DFT results

formula, space group, case, functional, remark, VBM depth below vacuum [eV]
SrSeO4, I41/a, "(001) surface, 9.1 Å film", HSE06, -, 8.46
TaSe2H, R3m, "two-dimensional (2D) nanosheet, 1 layer", mBEEF, -, 6.56
GaAuS2, R-3m, "(11-20)-oriented surface, 7.2 Å film", r2SCAN+D3(BJ), -, 6.27
ZnSrO2, Pnma, "(100)-oriented surface, 8.7 Å film", PBEsol, -, 5.08
Sn3HfS5Se3, Pm, "two-dimensional (2D) nanosheet, 1 layer", r2SCAN+D3(BJ), -, 6.33
BeRbF3, P2_12_12_1, "(001)-oriented surface, 6.3 Å film", PBEsol, -, 7.33
InGaSSe, Pmn21, "(110) surface, 11.8 Å film", PBEsol+D3, "doubtful: the cells may differ in a second way, such as a distortion that only some of them made, so their differences needn't come from the stated change", 5.40
CuPdBr6, C2/m, "two-dimensional (2D) nanosheet, 1 layer", r2SCAN+rVV10, -, 6.55